Calculations on trigonal sodium lithium zinc sulfide NaLiZnS2 (P3m1, no. 156) with AFQMC yield a cohesive energy per atom of 3.322 eV per atom.

Calculations on orthorhombic CuNCO (Cmcm, no. 63) with AFQMC yield a cohesive energy per atom of 4.288 eV per atom.

With AFQMC, we obtain for monoclinic CaGa2SiPN3 (Cm, no. 8) a cohesive energy per atom of 4.523 eV per atom.

Calculations on RbIBr2 (R-3m) with AFQMC yield a cohesive energy per atom of 2.286 eV per atom.